Within r²SCAN, the (201) facet of cubic O3Sc2 (top layer O, then Sc, ScO2, 2 O and O, from the bulk band edges) is found to have an IP of 6.67 eV.

Within r²SCAN, the (110) surface of Sr3Al2P4 [C2/c] (ending in Sr over P, from the bulk band edges) is found to have an IP of 3.30 eV.

Within r²SCAN, the (001) facet of orthorhombic GaO4P [No. 20] (top layer half a plane of Ga, then O, from the bulk band edges) is found to have an IP of 8.81 eV.

The (110) surface of GdMoO4Cl [C2/m] (ending in Cl over O, from the bulk band edges) was studied in HSE06, where its IP equals 9.21 eV.